Computed values

Neutral antisite Zn on the La sublattice in Mg₈LaZn₄ intermetallic in I4/mmm, #139 (52-atom cell) was studied in r²SCAN, where its DOS near EF (about ±0.4 eV) equals 0.356 states/eV per atom. Ni incorporated on the Pd sublattice in ZrPdIn₅ intermetallic in P4/mmm, #123 (16.7% Ni) was studied in r2SCAN+SOC, where its DOS near EF (about ±0.4 eV) equals 0.451 states/eV per atom. RuRh₂NiAl₄ intermetallic in Amm2, #38 was studied in HSE06, where its DOS near EF (about ±0.4 eV) equals 0.186 states/eV per atom. Within HSE12s, Pb substituting for Sn (site 2 of 3) in La2Ni3IrSn4 in C222 (1 in 12) is found to have a DOS near EF (about ±0.4 eV) of 0.503 states/eV per atom. Li incorporated on the Mg sublattice in Ba₂MgAg₂ intermetallic in P4/mbm, #127 (1 in 6) was studied in LDA, where its DOS near EF (about ±0.4 eV) equals 0.669 states/eV per atom. Within HSE06, Al incorporated on the Zn sublattice (next to 6 Ag and 2 Au) in AuAg₅Zn₆ intermetallic in Cmmm, #65 (1 in 18) is found to have a DOS near EF (about ±0.4 eV) of 0.213 states/eV per atom. Hf₆TiN₇ (hafnium titanium nitride) in I4/mmm, #139 was studied in MS0, where its DOS near EF (about ±0.4 eV) equals 0.324 states/eV per atom. Within v2-sregTM, TiCo₂Pt intermetallic in P4₂/mmc, #131 is found to have a DOS near EF (about ±0.4 eV) of 0.710 states/eV per atom, a spin polarization near the Fermi level of -53.89 % and a maximum local spin moment of 1.169 μ_B. Within MS1, a neutral Rh vacancy in RhCu5 in Cmmm (36-atom cell) is found to have a DOS near EF (about ±0.4 eV) of 0.517 states/eV per atom. Within r²SCAN, Ba₃ScRu₂O₉ (barium scandium ruthenium oxide) in P3̄m1, #164 is found to have a DOS near EF (about ±0.4 eV) of 0.466 states/eV per atom and a maximum local spin moment of 1.300 μ_B. Within r2SCAN+SOC, Fe₄Pt₅Pd intermetallic in P4/mmm, #123 is found to have a DOS near EF (about ±0.4 eV) of 0.701 states/eV per atom, a maximum local spin moment of 3.276 μ_B and a magnitude of the largest atomic orbital magnetic moment of 0.060 μ_B. A neutral Cu-on-Sn antisite (site 2 of 3) in Ni2Au3CuSn6 in P-3m1 (36-atom cell) was studied in HSE06, where its DOS near EF (about ±0.4 eV) equals 0.313 states/eV per atom.